Computed values

1. bare (0001)-oriented ruthenium surface, surface Ru atom (bonded to 9 Ru, and to Mo of the adsorbate; 0.1 Å above the adsorbate-free surface's top heavy atom) beside the adsorbed product of the step MoF6 → MoF5* + F*, coverage 0.99 × 10¹⁴ cm⁻²: r2SCAN ΔSCF on r2SCAN+rVV10 geometries (remark: its lab check passed, but had no case like this; the product may have lower forms) core-level Ru 3d5/2 binding energy (from the Fermi level, calibrated to one measured line) 279.96 eV, core-level Ru 3d5/2 binding-energy shift (relative to the substrate's own line) -0.04 eV, initial-state part of the Ru 3d5/2 shift (relative to the substrate's own line) -0.27 eV, final-state (screening) part of the Ru 3d5/2 shift (relative to the substrate's own line) 0.23 eV